Compound; Symmetry; Case; Method; Remark; Result
LiAg7; Fm-3m; +1.5% shear strain between [001] and [110]; LDA; doubtful: the k-mesh, or the interpolation on it, may be too coarse; D(E) averaged from about 0.2 eV below to about 0.2 eV above E_F 0.289 states/eV per atom
TiAl; R-3m; -; r2SCAN; -; "D(E) averaged from about 0.2 eV below to about 0.2 eV above E_F 1.039 states/eV per atom; ⟨v_F⟩ 2.909 10⁵ m/s"